DFT results

A surface O atom (bonded to Al, and to P of the adsorbate; level with the adsorbate-free surface's top heavy atom) beside reacted PCl3 (split into Cl2P (on O) and HCl (with H from the slab, with no bond to the surface)) on amorphous Al2O3 with 7.2 OH per nm² (coverage 0.90 per nm²) was studied in r2SCAN+rVV10 (remark: one small patch, and a learned potential made the glass; the surface is metastable, as it has a lower form; other products may be lower), where its d(O–Al) equals 1.80 Å and its surface–adsorbate O–P bond length equals 1.54 Å.